TaMo2 (Cmcm)
functional: PBEsol+DMFT
largest long-lived d-shell local moment in the paramagnetic state: 0.064 μ_B
max. d-shell μ_inst: 1.746 μ_B
ratio of the quasiparticle effective mass to the band mass: 1.062

Heusler ZrPd2Al (Fm-3m), +1% biaxial strain in the (001) plane
functional: v2-sregTM
density of states within about 0.2 eV of the Fermi energy: 0.689 states/eV per atom
avg. Fermi velocity vF: 3.802 10⁵ m/s

Cu₂SnTe₃ (Imm2)
functional: r2SCAN
heat of formation: -0.17 eV atom⁻¹
experimental value: Cu2SnTe3 (phase not stated): formation enthalpy = -118.7 kJ/mol (298 K, EMF)

PtNiGeSi (Pmm2), at 7.5 GPa
functional: HSEsol
lowest optical phonon frequency at Γ (imaginary shown as negative): 145.0 cm-1